DFT results

Compound  Functional  Result
insertion SiH(OH) + H3Si–OH → H3Si–SiH(OH)–OH  ωB97M-V (Psi4)  prereactive complex binding energy 33.79 kJ/mol
insertion SiH2 + H3Si–NH2 → H3Si–SiH2–NH2  ωB97M-V (PySCF, def2-TZVPD)  prereactive complex binding energy 96.21 kJ/mol
the insertion of Si(OH)(NH2) into H3Si-PH2  MP2 (Psi4, basis: jun-cc-pV(Q+d)Z)  prereactive complex binding energy 8.34 kJ/mol
H3Si–F bond insertion by SnHF  CCSD(T) at the basis limit  prereactive complex binding energy 34.82 kJ/mol; activation barrier for insertion 103.57 kJ/mol; energy change of the reaction 13.63 kJ/mol